Q: What does HSE give for Sc3Cu2Al (space group P4/mmm) (remark: doubtful: it includes the strain energy of another functional's geometry)?
A: The formation energy per atom is -0.37 eV/atom.

Task: estimate the RPA@r2SCAN result for SrAl2C2 (space group P-3m1).
Answer: formation energy per atom -0.29 eV/atom